Computed values

When a surface Al atom (bonded to F and 3 O, and to C of the adsorbate; 1.4 Å below the adsorbate-free surface's top heavy atom) beside intact adsorbed AlMe3 on amorphous Al2O3 with 7.2 F per nm² (coverage 0.90 per nm²) is calculated with r2SCAN ΔSCF on r2SCAN+rVV10 geometries (remark: its lab check passed, but had no case like this; one small patch, and a learned potential made the glass; the surface is metastable, as it has a lower form; partly dissociated, with a bond stretched by over 18%; its calibration, in a metal, may not carry over; at best metastable, as a reacted form is lower; a bond of the surface opens), the Al 2p3/2 XPS peak position on a binding-energy scale zeroed at the adsorbate-free surface's vacuum level and calibrated with one measured line is 81.12 eV.